- tetragonal MgLa2 (I4/mmm): r2SCAN meta-GGA (remark: metallic, and in good metals electrons carry most of the heat) electronic thermal conductivity at 300 K from the Wiedemann–Franz law (PBEsol) 11 W m-1 K-1, B/G 1.51, longitudinal elastic wave velocity (vl) 3.36 km/s, transverse sound velocity 2.00 km/s, vm 2.21 km/s, Debye temperature θD 203 K, κL,min 0.39 W m-1 K-1
- orthorhombic Ga4Pt2MgSr (Amm2): r2SCAN meta-GGA (remark: metallic, and in good metals electrons carry most of the heat) electronic part of the thermal conductivity at 300 K derived from the electrical resistivity via the W–F law 27 W m-1 K-1, B/G 2.23, longitudinal elastic wave velocity (vl) 3.81 km/s, transverse sound velocity 2.02 km/s, vm 2.25 km/s, Debye temperature θD 252 K, κL,min 0.62 W m-1 K-1